Simulation summary

Sn4SSeTe2 in No. 160, +3.6% biaxial strain in the (11-20) plane by DFT (r2SCAN) -> direction-averaged in-plane stress σ_ip (positive for tension) 1.734 GPa
Cu3Sn in No. 194, -2% biaxial strain in the (0001) plane by DFT (LDA) -> direction-averaged in-plane stress σ_ip (positive for tension) -3.585 GPa
In4N2PSb in P3m1, -2% biaxial strain in the (0001) plane by hybrid DFT (HSE06) -> direction-averaged in-plane stress σ_ip (positive for tension) -2.586 GPa
PtNi5 in P-6m2, -1.5% biaxial strain in the (0001) plane by hybrid DFT (HSE06) (remark: doubtful) -> direction-averaged in-plane stress σ_ip (positive for tension) -1.187 GPa
TiSnPtS6 in No. 146, +2.4% biaxial strain in the (0001) plane by DFT (LDA) -> direction-averaged in-plane stress σ_ip (positive for tension) 2.611 GPa
BiIn2SbTe6 in Pm, +3% biaxial strain in the (001) plane, other dimensions held by rVV10 -> direction-averaged in-plane stress σ_ip (positive for tension) 2.155 GPa
Mn3FeAl4 in No. 123, +1.5% biaxial strain in the (110) plane by DFT-PBEsol (remark: doubtful) -> direction-averaged in-plane stress σ_ip (positive for tension) 4.092 GPa
BaLaNO in R3m, +0.5% biaxial strain in the (10-10) plane by DFT-PBEsol -> direction-averaged in-plane stress σ_ip (positive for tension) 0.232 GPa
rhombohedral barium bismuthate, +2.25% biaxial strain in the (11-20) plane by hybrid DFT (HSE06) -> direction-averaged in-plane stress σ_ip (positive for tension) 3.455 GPa
Sb2O3 in P21/c, -3.6% biaxial strain in the (010) plane by r2SCAN+D3(BJ) (remark: doubtful: it relaxed to a cell whose proportions differ from the given one's by over 8%) -> direction-averaged in-plane stress σ_ip (positive for tension) -3.299 GPa
Ag3As11 in No. 8, -2% biaxial strain in the (001) plane by MACE-MPA-0 (machine-learned potential) (remark: doubtful: a label or description may not fit the structure that was computed) -> direction-averaged in-plane stress σ_ip (positive for tension) -1.055 GPa
GeAs2Te4 in R-3m, +2.4% biaxial strain in the (0001) plane by r2SCAN+rVV10 -> direction-averaged in-plane stress σ_ip (positive for tension) 2.125 GPa